Computed values

* RbBaTaS4 (space group Pnma): DFT (r2SCAN) total magnetic moment per atom 0.00 μB/atom
* orthorhombic Al5 Cu6 (space group Cmmm): DFT (r2SCAN) ρ 5.81 g/cm³, energy above the convex hull of competing phases 86 meV/atom, cohesion energy 3.91 eV atom⁻¹, DOS at E$_{F}$ 0.20 per eV per atom
* tetragonal Ag6 Si2 Sr1 (space group P4/mmm): DFT (r2SCAN) modulus of rigidity 33 GPa, Young's modulus (Y) 87 GPa
* hexagonal O9 Sc2 Sn3 (space group P6$_{3}$/mcm): DD-r2SCANH with spin-orbit coupling DD-r²SCANH E$_{g}$(min. direct) − E$_{g}$(fundamental) 0.12 eV
* orthorhombic Ca1 Ga4 Ni1 (space group Cmcm): DFT (LDA) modulus of rigidity 49 GPa, Young's modulus (Y) 122 GPa
* monoclinic Nb1 Te4 Zr1 (space group C2/m): r2SCAN+D4 (remark: the magnetic order is undecided) largest local moment 0.14 Bohr magnetons, μ_0M_s 0.01 T, absolute value of the spin polarization at E$_{F}$ 14 %, energy of the lowest non-ferromagnetic order relative to the ferromagnetic state 0.0 meV per magnetic atom
* chalcopyrite AgGaTe$_{2}$: an optimally tuned hybrid with spin-orbit coupling computed energy band gap 1.15 eV; vs experiment: band gap = 1.31 eV (chalcopyrite, 300 K, direct)
* rhombohedral Ba7 O16 Pr1 Sr8 (space group R$\bar{3}$m): r2SCAN0 volume 18.6 Å³/atom
* TaV2W2Si10 (space group I4/mmm), (001) surface: DFT (r2SCAN) surface energy 2.21 J m⁻²
* rhombohedral Nb2 Ru3 Sn2 (space group R3m): DFT (r2SCAN) total magnetic moment per atom 0.00 μB/atom
* trigonal In2 Pd2 Sc1(11$\bar{2}$0) (space group P$\bar{3}$m1): DFT (r2SCAN) workfunction 4.02 eV
* Cd5OS4 (space group I-4m2), neutral Cd vacancy: DFT (r2SCAN) total magnetic moment difference (cell with one vacancy minus perfect cell) 0.00 Bohr magnetons
* hexagonal Fe3 Ge2 Ho1 (space group P6$_{3}$/mmc): DFT (r2SCAN) ΔE$_{f}$ -0.38 eV atom⁻¹
* tetragonal In2 Mg1 O4 (space group P4$_{1}$22): an optimally tuned hybrid (PBE-based) short-range HFX fraction α$_{SR}$ (tuned) 27.0 %, mean-square spread of the Wannier orbital chosen for optimal tuning 1.00 Å²
* BaAl2Ge2 (space group I4/mmm): DFT (r2SCAN) ΔE$_{f}$ -0.49 eV atom⁻¹
* orthorhombic Ge1 O8 Ti3 (space group C222): HSEsol computed energy band gap 4.05 eV
* monoclinic Br4 Pb1 (space group P2$_{1}$/c): a fit to the RPA's screening (on r2SCAN's bands) inverse screening length μ 1.13 Å⁻¹
* monoclinic Ag2 Cd1 S2 Se2 Sn1 (space group Pc): r2SCAN+rVV10 ρ 5.37 g/cm³, energy above the convex hull of competing phases 11 meV/atom, cohesion energy 3.25 eV atom⁻¹
* L12 TiZn$_{3}$(110): DFT (r2SCAN) surface energy 1.64 J m⁻²
* triclinic Ag8 Bi1 Ga7 S8 Se8(101) (space group P1): DFT (r2SCAN) surface energy 0.33 J m⁻²
* monoclinic La1 P2 S6 Tl1 (space group P2$_{1}$/c): DFT (r2SCAN) bulk modulus 26 GPa
* orthorhombic Ca1 O3 Tc1(121) (space group Pnma): DFT (r2SCAN) surface energy 1.56 J m⁻²
* orthorhombic Ag3 P1 S4 (space group Pmn2$_{1}$): r2SCAN+rVV10 ρ 4.81 g/cm³, energy above the convex hull of competing phases -16 meV/atom, cohesion energy 3.41 eV atom⁻¹
* murdochite-type Ni$_{6}$MnO$_{8}$, oxygen self-interstitial (O$_{i}$): r2SCAN+U O binding energy (one added atom) -1.90 eV, effective volume of one added oxygen atom 10.4 Å^3, change in total cell magnetisation on addition of one oxygen atom 0.00 Bohr magnetons, magnitude of the volume change on inserting one O atom 10.41 Å^3
* YInTe2 (space group R-3m): DFT (r2SCAN) ρ 5.59 g/cm³, energy above the convex hull of competing phases 22 meV/atom, cohesion energy 3.92 eV atom⁻¹
* triclinic Ge15 Se8 Te8 V1 (space group P1): DFT (r2SCAN) total magnetic moment per atom 0.00 μB/atom
* Sr4Mg3Al5 (space group P63/mmc): r2SCAN+rVV10 ρ 2.97 g/cm³, energy above the convex hull of competing phases 11 meV/atom, cohesion energy 2.88 eV atom⁻¹, DOS at E$_{F}$ 0.42 per eV per atom
* monoclinic O20 Sn1 Ti9 (space group C2/m): hybrid DFT (HSE06) ΔE$_{f}$ -3.02 eV atom⁻¹
* tetragonal Al4 La2 Rh1 Si2 (space group I4/mmm): DFT (r2SCAN) ρ 4.92 g/cm³, energy above the convex hull of competing phases 25 meV/atom, cohesion energy 4.88 eV atom⁻¹, DOS at E$_{F}$ 0.36 per eV per atom
* monoclinic Cd2 Cu1 In1 S4(110) (space group Cm): DFT (r2SCAN) surface energy 0.46 J m⁻²
* BaPd3Cu2 (space group P6/mmm), (11-21) surface: r2SCAN+rVV10 workfunction 3.81 eV
* β-zinc tetraborate: hybrid DFT (HSE06) total magnetic moment per atom 0.00 μB/atom